Computed values

Calculations on HNMe2 adsorbed on W(110), with half a layer of O in threefold hollows (2×1) (intact molecule, surface coverage 0.88 nm^-2) with r²SCAN+rVV10 yield a shortest adsorbate–surface N–W distance of 2.36 Å and a largest change in C-N bond length on adsorption of 0.029 Å.